First-principles data

DFT-HSE06 gives the (010) monoclinic Sc3SbSe2 surface [C2/c] (11.7-Å-thick slab) an electron work function of 3.63 eV.
DFT (LDA) gives a two-dimensional structure of GeTiTe3 (remark: doubtful) an electron work function of 4.80 eV.
PBEsol+DMFT predicts that trigonal NiIn7Se8 [P3m1] (short dopant–dopant distance) has a largest paramagnetic-state d-shell local moment at long times of 0.818 μ_B and a largest instantaneous d-electron local moment of 1.045 μ_B.
DFT-HSE06 gives the (010) monoclinic Cu7Ni3 surface [C2/m] (7.1-Å-thick slab) an electron work function of 4.57 eV.
Stillinger-Weber (force field) gives Cd2Hg8Se3S5Te2 [C2] a Voigt–Reuss–Hill shear modulus of 21.06 GPa, a Young's modulus (Voigt–Reuss–Hill average) of 56.10 GPa, a highest Γ-point phonon frequency of the simulation cell of 342.4 cm-1, a formation energy referenced to the I-4m2 phases of CdHg4Se4Te and CdHg4S4Te of -0.092 meV per atom, a νH of 0.332 and a longitudinal sound velocity vl (polycrystalline) of 3.341 km/s.
DFT-PBEsol predicts that a film, in (110) orientation, of InPd8 (around 12 Å thick, {100} surface in the parent cubic setting, substitutional Cu on the outermost Pd sites) has a DOS near EF (about ±0.2 eV) of 0.588 states/eV per atom.
DFT-r2SCAN predicts that a neutral Sr vacancy in hexagonal BiAuSr [P6_3/mmc] (24-site supercell) has a mean radial shift ⟨Δr⟩ of the defect's first neighbours (negative if inward) of -0.009 Å and a max. displacement of host atoms of 0.254 Å.
DFT-PBEsol predicts that tetragonal BiSn3Ag4Ba2 [P-4m2] has a DOS near EF (about ±0.4 eV) of 0.453 states/eV per atom.